Within HSE06 hybrid DFT, β-boric oxide is found to have a HSE06 main Raman peak position in the region above 50 cm⁻¹ of 285 1/cm, a Raman scattering efficiency of the strongest peak above 50 cm⁻¹ (HSE06) of 23.5 10⁻⁹ per cm and steradian, a total Raman scattering efficiency above 50 cm⁻¹ (HSE06, LO modes excluded) of 32.0 10⁻⁹ per cm and steradian, an area of the most intense Raman band as a percentage of the total spectral area (HSE06) of 73 % and an ω_max(Γ) in HSE06 without LO-TO splitting of 1276 1/cm.